Calculated properties

r²SCAN predicts that orthorhombic C$_3$CaGa (space group No. 47) has a net moment of 0.00 μB per atom.
r²SCAN gives InAlO3 (space group R3m) a net moment of 0.00 μB per atom.
r²SCAN gives Ni2AlSi (space group Fm-3m) a net moment of 0.00 μB per atom.
vdW-DF3-opt2 predicts that rhombohedral H$_2$Ti (space group No. 166) has a net moment of 0.00 μB per atom.
r²SCAN gives triclinic Au$_3$GdO$_6$ (space group No. 2) (remark: the magnetic order is undecided) a net moment of 0.00 μB per atom.
r²SCAN gives hexagonal Pt$_3$W (space group No. 194) a net moment of 0.00 μB per atom.
r²SCAN predicts that rhombohedral H$_5$Hf$_4$N (space group No. 166) has a net moment of 0.00 μB per atom.
GGA-PBEsol predicts that rhombohedral B$_4$Be$_3$Cs$_3$Na$_3$O$_{12}$ (space group No. 160) has a net moment of 0.00 μB per atom.
HSE predicts that trigonal As$_2$Ba$_2$ILa (space group No. 164) has a net moment of 0.00 μB per atom.
r²SCAN gives hexagonal Bi$_3$CuTi$_5$ (space group No. 193) a net moment of 0.00 μB per atom.
optB86b-vdW predicts that triclinic F$_5$ORbRu (space group No. 1) has a net moment of 0.00 μB per atom.
HSE predicts that monoclinic Ga$_3$N$_5$Zn$_3$ (space group No. 10) has a net moment of 0.00 μB per atom.
r²SCAN+rVV10 gives K2BaPdV2O8 (space group P-1) a net moment of 0.00 μB per atom.
HSE predicts that orthorhombic As$_2$Cu (space group No. 29) has a net moment of 0.00 μB per atom.
HSE predicts that rhombohedral Mg$_2$S$_8$SbSc$_3$ (space group No. 166) has a net moment of 0.00 μB per atom.
r²SCAN gives orthorhombic BLaO$_3$ (space group No. 51) a net moment of 0.00 μB per atom.
r²SCAN predicts that cubic Cu$_{32}$GaGe$_3$Li$_{16}$Si$_{12}$ (space group No. 229) has a net moment of 0.00 μB per atom.
r²SCAN+rVV10 gives CsCl-type CsF a net moment of 0.00 μB per atom.
r²SCAN predicts that orthorhombic Pt$_6$TiV$_2$ (space group No. 71) has a net moment of 0.00 μB per atom.
r²SCAN+rVV10 predicts that trigonal Ge$_2$Se$_6$SnZr (space group No. 149) has a net moment of 0.00 μB per atom.
GGA-PBEsol gives cubic BiMgSe$_3$Y$_3$ (space group No. 221) a net moment of 0.00 μB per atom.
r²SCAN gives orthorhombic N$_3$TiW (space group No. 44) a net moment of 0.00 μB per atom.
GGA-PBEsol gives hexagonal S$_2$ScZr (space group No. 194) a net moment of 0.00 μB per atom.
r²SCAN+rVV10 predicts that Hf2WTe2 (space group I4/mmm) has a net moment of 0.00 μB per atom.
rev-vdW-DF2 predicts that YBi2Te4 (space group R-3m) has a net moment of 0.00 μB per atom.
r²SCAN predicts that rhombohedral Ga$_2$IrLi$_4$ (space group No. 166) has a net moment of 0.00 μB per atom.
HSE predicts that columbite-type MgO$_6$V$_2$ has a net moment of 0.00 μB per atom.
r²SCAN predicts that tetragonal AsInPd$_5$ (space group No. 123) has a net moment of 0.00 μB per atom.
r²SCAN gives orthorhombic BaO$_{48}$Pb$_{14}$SnTi$_{16}$ (space group No. 25) a net moment of 0.00 μB per atom.
r²SCAN predicts that RbBiMo2O8 (space group P21/c) has a net moment of 0.00 μB per atom.
r²SCAN+rVV10 gives rhombohedral Be$_2$PoTe (space group No. 160) a net moment of 0.00 μB per atom.
r²SCAN predicts that monoclinic CsSc$_2$Te$_4$ (space group No. 10) has a net moment of 0.00 μB per atom.